compound	space group	functional	average volume per atom [Å3/atom]
Pb3Zn2SeSTe3	Cm	HSE	32.6